Simulation summary

crystal, symmetry, system, functional, result
Ir2PtNiAl4, P4mm, -, r2SCAN+rVV10, D(E) averaged from about 0.2 eV below to about 0.2 eV above E_F 0.242 states/eV per atom
Zr5Ru, P4/mmm, "neutral vacancy on the Ru sublattice, supercell of 24 atoms, under zirconium-rich conditions", r2SCAN+SOC, E_f 0.81 eV
(0 1 0)-oriented Co3NiCu3 surface, Imm2, 7.0 Å thick, PET-OMat-S (machine-learned potential), specific surface energy 2.11 J m-2
HfTi4MoN6, C2/m, "neutral interstitial O atom, supercell of 36 atoms", r2SCAN+D3(BJ), D(E) averaged from about 0.4 eV below to about 0.4 eV above E_F 0.356 states/eV per atom
In2S5, C2/m, -, SevenNet-l3i5+D3(BJ) (machine-learned potential), average volume per atom 24.0 Å³/atom
Y2Ni2O5, P42/m, -, r2SCAN+rVV10, ΔH_f -2.67 eV per atom
Ti3Zn2Ga, P4/mmm, -, PBEsol, average volume per atom 14.9 Å³/atom
SrV4O10, P-1, "Pd substituting for V (site 2 of 4), 1 in 8", HSE06, ΔE_sub 8.30 eV
La6Sb2AsTe3, P-1, "substitutional Ba impurity at the La site (next to 2 As, 1 Sb and 3 Te), 1 out of 18", r2SCAN, ΔE_sub 0.12 eV
(0 1 0)-oriented LuYO4 surface, Cm, 5.4 Å thick, r2SCAN+D3(BJ)-ATM, ionization energy 4.06 eV
RbSbTe2, R3m, "(11-20) surface, 8.9 Å film", GW (G0W0@PBEsol), calculated lowest direct band-gap energy E_dir 2.400 eV
MgV4GaC2, P-6m2, -, HSE12s, D(E) averaged from about 0.4 eV below to about 0.4 eV above E_F 0.470 states/eV per atom